KRbLi2Te2 (P4mm)
functional: DFT-r2SCAN
static dielectric constant: 8.1

B4AsP3 (P-43m)
functional: AM05
volume: 12.0 Å³ per atom